Within r²SCAN, Tc on Hf's site in monoclinic HfO2 [P21/c] (in its lowest form at each charge) (remark: not checked against measurements) is found to have a (+/0) thermodynamic transition level above the valence band edge of 1.43 eV, a d(E_T − E_V)/dp, +1/0 level of 32 meV/GPa and a d(E_C − E_T)/dp, +1/0 level of -27 meV/GPa.
The point defect Ta_Ga in cubic gallium(III) phosphide was studied in G0W0 from r2SCAN + r2SCAN relaxation energies (remark: spin-orbit coupling matters here, and is left out; less sure for a partly filled d or f shell; not converged with the cell's size; not checked against measurements), where its (2+/+) thermodynamic transition level above the valence band edge equals 0.48 eV.
The (O_N + V_N) complex in boron nitride (BN) [F-43m, no. 216] (ground-state configuration in each charge state) was studied in r²SCAN (remark: the pair may not be bound; not checked against measurements), where its (2+/0) thermodynamic transition level above the valence band edge equals 2.49 eV, its d(E_T − E_V)/dp, +2/0 level equals -3 meV/GPa and its d(E_C − E_T)/dp, +2/0 level equals 6 meV/GPa.
Within G0W0 from r2SCAN + r2SCAN relaxation energies, the point defect Ca_C in 3C-silicon carbide (remark: an unsure finite-size correction; not converged with the cell's size; not checked against measurements) is found to have a (4+/3+) thermodynamic transition level above the valence band edge of 0.29 eV and a (3+/2+) thermodynamic transition level above the valence band edge of 0.93 eV.
Within r²SCAN, O_i defect in amorphous Ga-Zn oxide, cation ratio Ga:Zn = 1:5 (where at net charge 0 the defect is a peroxide dumbbell, its two O ends bound to Zn at 1.90/1.97 Å and 2.07/2.08 Å respectively) (remark: a learned potential made the glass; not checked against measurements, and a related check on crystals missed; one site in one model) is found to have a (0/2-) thermodynamic transition level above the valence band edge of 0.41 eV.
Ir on Si's site in α-Si3N4 [P31c] (on the 6c site with 4 N neighbours at a mean 1.74 Å) was studied in G0W0 from r2SCAN + r2SCAN relaxation energies (remark: spin-orbit coupling matters here, and is left out; less sure for a partly filled d or f shell; an unsure finite-size correction; the host's gap may be too narrow; not converged with the cell's size; not checked against measurements), where its (3-/4-) thermodynamic transition level above the valence band edge equals 5.30 eV and its (4-/5-) thermodynamic transition level above the valence band edge equals 5.92 eV.
Within HSE06, the point defect Zn_Mo in 2H-molybdenum diselenide is found to have an acceptor ionization energy (0/-) of 0.11 eV, a (0/-) thermodynamic transition level below the conduction band edge of 1.30 eV, a (-/2-) thermodynamic transition level above the valence band edge of 1.11 eV and a (-/2-) thermodynamic transition level below the conduction band edge of 0.31 eV.
an extra Co atom in amorphous Al2O3 (mean over cells' lowest sites) was studied in r2SCAN+rVV10 on r2SCAN geometries (remark: not checked against measurements; a learned potential made the glass; an electronic state is unsure; inside a band), where its (3+/2+) thermodynamic transition level above the valence band edge equals -0.12 eV.
Within dielectric-dependent range-separated hybrid r2SCAN, interstitial boron within the layer of free-standing single-layer 2H-MoS2 (remark: the same atoms are lower as another defect; such values missed their lab check) is found to have a (+/0) thermodynamic transition level above the valence band edge of 1.46 eV, a donor ionization energy (+/0) of 1.29 eV, an ε(+1/0) − E_vac of -5.20 eV, an acceptor ionization energy (0/-) of 2.19 eV, a (0/-) thermodynamic transition level below the conduction band edge of 0.56 eV and an ε(0/-1) − E_vac of -4.47 eV.
The point defect Mn_W in 2H-tungsten diselenide was studied in r2SCAN+rVV10 with HSE06 band edges (remark: less sure for a partly filled d or f shell; this method missed its lab check), where its acceptor ionization energy (0/-) equals 0.91 eV and its (0/-) thermodynamic transition level below the conduction band edge equals 0.60 eV.
The (Al_Ga + V_O) complex in IGZO (InGaZnO4) [P2/m, no. 10] (cations ordered, O site, first shell of 1 Ga + 3 In with mean distance 2.15 Å, m_tot = 1 μB at q = +1 and 0 μB at q = 0, metastable (not lowest-energy) state at q = 0) was studied in DD-r2SCAN (remark: one charge is never the lowest (negative U); the pair isn't bound at some charges), where its (+/0) thermodynamic transition level above the valence band edge equals 3.49 eV and its donor ionization energy (+/0) equals 0.59 eV.
Within HSE06 + a hydrogenic model with r2SCAN's band mass, the point defect K_i in diamond cubic silicon [Fd-3m, no. 227] (remark: a lower state may be missing; this method missed its lab check) is found to have a (+/0) thermodynamic transition level above the valence band edge of 1.11 eV and a donor ionization energy (+/0) of 0.03 eV. In experiments on Si (Fd-3m), the defect level below the conduction band is 0.04 eV (for K, donor, interstitial, implanted, annealed 720 C) and the defect level below the conduction band is 0.073 eV (for K, donor, interstitial, implanted, annealed 620 C).